{"compound": "layered LiRhO2", "method": "r2SCAN meta-GGA", "vib. free energy (50 K) [meV/atom]": 67, "vib. free energy (100 K) [meV/atom]": 66, "vib. free energy (200 K) [meV/atom]": 59, "vib. free energy (298 K) [meV/atom]": 45, "vib. free energy (600 K) [meV/atom]": -34, "vib. free energy (1000 K) [meV/atom]": -195}
{"compound": "Sm2(CN2)3", "space_group": "C2/m", "system": "electrons", "method": "HSE06 hybrid DFT", "thermoelectric power (TEP) at 300 K with doping of 1e+18 per cubic centimetre [uV/K]": -593, "thermoelectric power (TEP) at 300 K with doping of 1e+19 per cubic centimetre [uV/K]": -395, "thermoelectric power (TEP) at 300 K with doping of 1e+20 per cubic centimetre [uV/K]": -201, "thermoelectric power (TEP) at 300 K with doping of 1e+21 per cubic centimetre [uV/K]": -38}
{"compound": "Sr2Sb2O2S3", "space_group": "No. 12", "system": "hole carriers", "method": "HSE06 with spin–orbit coupling", "largest ratio of power factor to scattering time at 300 K with a thermopower of at least 100 μV/K in magnitude [×10¹⁰ W/(m K² s)]": 5.5, "largest ratio of power factor to scattering time at 600 K with a thermopower of at least 100 μV/K in magnitude [×10¹⁰ W/(m K² s)]": 26}
{"compound": "chalcopyrite InAlAs2", "space_group": "No. 122", "method": "r2SCAN and r2SCAN+rVV10", "remark": "signs depend on the cell's orientation", "r63 (electronic contribution) [pm/V]": -2.60, "r41 (electronic contribution) [pm/V]": -2.67}